Calculated properties

wurtzite AlN (space group P6$_{3}$mc, No. 186), nickel interstitial defect, defect charge +1, spin magnetic moment 1 μ$_{B}$ by DFT-r2SCAN → on-site force constant of Ni along the softest direction 7.9 eV/Å², intermediate principal on-site spring constant k$_{mid}$ of nickel 16.0 eV/Å², largest eigenvalue of the on-site force-constant matrix of Ni 18.7 eV/Å²